Computed values

Compound; Symmetry; Case; Functional; Remark; Formation energy [eV/atom]
Ba₂Sr₂SnS₅; P1, triclinic; P1 configuration, 56% heteroatomic pairs; r2SCAN meta-GGA; doubtful: it includes the strain energy of another functional's geometry; -2.02
WMo₂CrC₄; Cm, monoclinic; -; SCAN+rVV10; doubtful: it includes the strain energy of another functional's geometry; -0.03